Computed values

Q: What does RPBE on rescaled rev-vdW-DF2 geometries give for a single Sb-for-Co substitution in the surface plane of CoSi$_{2}$(110) with mixed Co/Si termination (Sb relaxes off the site) (remark: the same calculation in rev-vdW-DF2 missed its lab check on pure metals)?
A: The substitution energy (Sb taken from gaseous SbH3 minus 3/2 H2, Co returned to ferromagnetic solid Co) is -0.55 eV and the segregation energy (from the like site 3.8 Å deep, negative if this site is favored) is -3.28 eV.

Q: What does RPBE on rescaled rev-vdW-DF2 geometries give for one platinum atom incorporated on the titanium sublattice of TiSi at 0.8 Å below the Si/Ti-terminated (210) face (axes b < c < a) (remark: the same calculation in rev-vdW-DF2 missed its lab check on pure metals)?
A: The substitution energy (Pt taken from solid Pt, Ti returned to solid Ti) is 0.58 eV and the segregation energy (from the like site 5.1 Å deep, negative if this site is favored) is -1.06 eV.

Task: estimate the rev-vdW-DF2 result for substitutional S replacing one Si atom at a depth of 0.3 Å beneath the Si-terminated C49-TiSi$_{2}$(021) surface (axes a < c < b, S relaxes off the site) (remark: this method missed its lab check on pure metals; the real surface would probably be partly covered by its own adatoms).
Answer: substitution energy (S taken from gaseous H2S minus H2, Si returned to solid Si) -1.60 eV and segregation energy (from the like site 5.1 Å deep, negative if this site is favored) -1.91 eV

Q: What does BEEF-vdW on rescaled rev-vdW-DF2 geometries give for one rhodium atom incorporated on the ruthenium sublattice of RuAl at 4.2 Å below the Al/Ru-terminated (110) face (remark: the same calculation in rev-vdW-DF2 missed its lab check on pure metals)?
A: The substitution energy (Rh taken from solid Rh, Ru returned to solid Ru) is -0.95 eV.

Q: What does RPBE on r2SCAN geometries give for Be_Ta substitutional defect in amorphous Ta$_{50}$C$_{25}$N$_{25}$ (mean over sites) (remark: not checked against measurements; a learned potential made the glass)?
A: The substitution energy (against bulk Be and bulk Ta) is 1.11 eV.

Task: estimate the BEEF-vdW on rescaled rev-vdW-DF2 geometries result for Mn substituting for one Ru atom 0.8 Å beneath the stepped Ru(10$\bar{1}$5) surface (remark: the same calculation in rev-vdW-DF2 missed its lab check on pure metals; its moment differs between functionals, so its structure may too).
Answer: substitution energy (Mn taken from a free Mn atom, Ru returned to solid Ru) -3.65 eV and segregation energy (from the like site 3.9 Å deep, negative if this site is favored) -0.31 eV

Task: estimate the rev-vdW-DF2 result for Rh in place of one Si atom 3.3 Å below the Ni/Si-terminated NiSi(010) surface (axes b < a < c) (remark: this method missed its lab check on pure metals).
Answer: substitution energy (Rh taken from solid Rh, Si returned to solid Si) 1.12 eV and segregation energy (from the like site 5.0 Å deep, negative if this site is favored) -0.80 eV

Task: estimate the DFT-r2SCAN result for Mg_W substitutional defect in amorphous W$_{4}$N (mean over sites) (remark: not checked against measurements; a learned potential made the glass).
Answer: substitution energy (against bulk Mg and bulk W) 0.71 eV

Task: estimate the RPBE on rescaled rev-vdW-DF2 geometries result for one sulfur atom incorporated substitutionally on the tantalum sublattice 3.3 Å beneath the epsilon-TaN(10$\bar{1}$1) surface terminated by nitrogen (remark: the same calculation in rev-vdW-DF2 missed its lab check on pure metals).
Answer: substitution energy (S taken from gaseous H2S minus H2, Ta returned to solid Ta) 5.39 eV

Q: What does r2SCAN+rVV10 on rescaled rev-vdW-DF2 geometries give for F in place of one Ni atom 1.7 Å below the ferromagnetic Ni(100) surface (remark: the same calculation in rev-vdW-DF2 missed its lab check on pure metals; metastable, as the impurity lies over 1 eV lower away from the site)?
A: The substitution energy (F taken from gaseous HF minus ½ H2, Ni returned to ferromagnetic solid Ni) is 2.86 eV and the segregation energy (from the like site 5.2 Å deep, negative if this site is favored) is -0.10 eV.

Task: estimate the BEEF-vdW on rescaled rev-vdW-DF2 geometries result for Zr-doped Rh(100) (one substitutional dopant, site 1.8 Å below the surface) (remark: the same calculation in rev-vdW-DF2 missed its lab check on pure metals).
Answer: substitution energy (Zr taken from solid Zr, Rh returned to solid Rh) -2.53 eV and segregation energy (from the like site 3.7 Å deep, negative if this site is favored) -0.45 eV

Q: What does RPBE on r2SCAN geometries give for Sb_W substitutional defect in amorphous W$_{4}$N (mean over sites) (remark: not checked against measurements; a learned potential made the glass)?
A: The substitution energy (against bulk Sb and bulk W) is 1.26 eV.